Simulation summary

- amorphous SiO2 with 4.1 OH per nm², HfCl4 adsorbed on a full inhibitor layer of butanoic acid (bound by nPrCOOH + OH* → C4H7O2* + H2O; 3.4 per nm²), 1.45 nm² cell: r2SCAN+rVV10 (remark: one patch of a glass that a learned potential made; the slab has a lower form) closest Hf···O contact, Hf of the molecule to O of an inhibitor 2.19 angstrom, Hf height of the precursor above the pristine layer's top heavy atom -1.6 angstrom, net Bader charge on the adsorbed molecule -0.08 e
- bare (110) face of tungsten, (cyclopentadienyl)tris(dimethylamido)hafnium adsorbed on a full inhibitor layer of HCOOH (bound by HCOOH → CHO2* + ½ H2; 7.4 per nm²), slab cell with a surface area of 1.48 nm²: r2SCAN+rVV10 closest Hf···O contact, Hf of the molecule to O of an inhibitor 2.36 angstrom, Hf height of the precursor above the pristine layer's top heavy atom 2.2 angstrom, net Bader charge on the adsorbed molecule 0.07 e